compound, symmetry, functional, remark, relative energy vs. P4212 ordering [meV per atom]
tetragonal ReMoO₆, "P4mm, No. 99", WC, doubtful: it includes the strain energy of another functional's geometry, -7.456